PBEsol on HSE06 geometries gives the V_Ge-In_Ge associate in Ge-I (at the measured lattice, charge 0, spin 1/2, about C2h symmetry, nucleus: Ge with 4 Ge at 2.45 to 2.46 Å, 6.34 Å from the atom with the most spin, mean of 2 alike) (remark: probably depends on the cell's size; sensitive to the k-mesh; the isotropic part lacks core polarization) an isotropic component of the germanium-73 hyperfine tensor of -4.48 MHz and a ⁷³Ge anisotropic hf coupling A_aniso (A∥ = A_iso + 2A_aniso) of -0.15 MHz. ωB97X-D3(BJ) predicts that the pre-reaction complex of the gas-phase protolysis TaBr5 + (CH3)3CNH2 → Ta((CH3)3CNH)Br4 + HBr (singlet spin state) has a d(Ta–Br) for the bond broken by the reaction of 2.48 Å, a MBO of the Ta–Br bond that breaks in the reaction of 1.11, a d(H–N) for the bond broken by the reaction of 1.02 Å, a MBO of the H–N bond that breaks in the reaction of 0.95, a Ta–N distance (bond formed in the reaction) of 2.35 Å and a Mayer bond index of the Ta-N bond that the reaction creates of 0.42. B3LYP-D4/C-PCM with no outer waters gives [Zr(C4H2O4)(OH)2(H2O)2] in aqueous solution (distorted octahedral, singlet, ligand bound by 2 carboxyl O; ligand, in any protonation state: maleate) a shortest Zr–ligand bond distance among the carboxyl O donors of 2.070 Å, a longest Zr–O(carboxyl) bond length of 2.144 Å, a smallest Zr–O bond length to a hydroxido ligand of 1.970 Å, a longest Zr–OH bond of 1.976 Å, a d_min(Zr–OH2) of 2.277 Å and a maximum Zr–O(water) bond length of 2.349 Å. r²SCAN ΔSCF gives the nearest metal to an H on metal at interstitial H (charge -1) in amorphous phase of In-Ga-Zn-O with 1:3:2 cation stoichiometry (remark: not checked against measurements; a learned potential made the glass; some sites include a lasting rearrangement of the glass; most sites probably have a lower form) a Ga 2p binding energy shift scatter (1σ, 12 sites where the selected atom is Ga) of 0.25 eV and an In 3d binding energy shift scatter (1σ, 5 sites where the selected atom is In) of 0.31 eV. binary-encounter-Bethe (BEB) theory on G0W0 levels//ωB97X-D3(BJ) gives gaseous Sr(allyl)2 (name: bis(allyl)strontium) (remark: not checked against measurements) a k_ion (Maxwellian electrons, k_BT = 2 eV) of 1.9e-15 m³/s, a k_ion (Maxwellian electrons, k_BT = 3 eV) of 9.6e-15 m³/s, a k_ion (Maxwellian electrons, k_BT = 5 eV) of 4.4e-14 m³/s and a k_ion (Maxwellian electrons, k_BT = 10 eV) of 1.8e-13 m³/s. ωB97M-V//ωB97X-D3(BJ) gives the vapor-phase oxidative addition (OA) step Mo(CH2CHCHCH2)2 + CH3CH2I → Mo(CH2CHCHCH2)2(C2H5)I a κ_Eckart (singlet path, highest TS, 100 °C) of 1, a κ_Eckart (singlet path, highest TS, 200 °C) of 1, a κ_Eckart (singlet path, highest TS, 300 °C) of 1 and a κ_Eckart (singlet path, highest TS, 400 °C) of 1. transition-state theory with Eckart tunneling on PBE0-D3(BJ)//ωB97X-D3(BJ) predicts that the gas-phase ligand exchange TiCpCl3 + SiH3N(CH3)2 → Ti(N(CH3)2)CpCl2 + SiH3Cl (remark: not checked against measurements) has a log10 k_HPL at 100 °C (k in cm³/molecule/s) of -25.9, a log10 k_HPL at 200 °C (k in cm³/molecule/s) of -24.0, a log10 k_HPL at 300 °C (k in cm³/molecule/s) of -22.8 and a log10 k_HPL at 400 °C (k in cm³/molecule/s) of -21.9. BEEF-vdW on rev-vdW-DF2 geometries gives an ordered monolayer of the phosphonic acid C11H23O3P (R-PO(OH)2 → RPO3H* + ½ H2, R = undec-10-enyl) on clean Al(111) (molecules packed at 3.63 per nm², 1 to a cell) (remark: not checked against measurements; a thicker slab binds a little more weakly) a ΔE_rxn per molecule (vs uncoated surface + gas, negative if favourable) of -2.88 eV.